## (021) Ga3ZnMgAg2NaS8 surface (P2, #3)
r2SCAN results
surface energy γ: 0.45 J m-2

## CrTbSi (P-62m, #189)
r2SCAN results
cell volume per atom: 19.8 Å^3/atom

## BaLa2O4 (P1)
HSEsol results
heat of formation: -3.28 eV/atom

## Pb16Zr3Ti12TeO48 (I4mm)
r2SCANh results
cell volume per atom: 13.6 Å^3/atom

## W5Nb8Sn4O39 (P4, #75)
DD-RSH-CAM with spin-orbit coupling results
calculated bandgap: 2.65 eV

## NaYP2S6 (P-1)
r2SCAN results
K0: 29 GPa

## SbSiTe3 (R-3, #148)
the study of doping limits (r2SCAN+rVV10, against HSE06's band edges) results
p-type pinning energy relative to the VBM: -0.54 eV

## (110) γ′-AlNi3 surface (Pm-3m, #221)
r2SCAN results
work function Φ: 4.31 eV